| crystal | symmetry | system | functional | WF [eV] |
|---|---|---|---|---|
| Pt₈Ta(0 0 1) surface | I4/mmm, #139 | 3.9 Å film | HSE06 hybrid DFT | 5.46 |